First-principles data

TaPd in P4/mmm by PBEsol+DMFT => largest persistent d-electron local moment in the paramagnet 0.000 Bohr magnetons, maximum instantaneous local moment of a d shell 0.825 Bohr magnetons, quasiparticle mass enhancement 1.012
V2NbMoSi4 in Pmm2, orthorhombic by HSE06 => formation energy per atom -0.3 eV atom⁻¹